First-principles data

BLYP predicts that Y6CN2O3 [C2/m] has a ΔH_f of -2.47 eV per atom.
HSE06 predicts that MoAgCu2 [Pmm2] has a ΔH_f of 0.52 eV per atom.